Calculated properties

Compound  Space group  Functional  Energy of mixing from FeSi4P4 and FeSi4As4 in the P1 structure [meV/atom]
triclinic As3FePSi4  P1  HSE06  14.30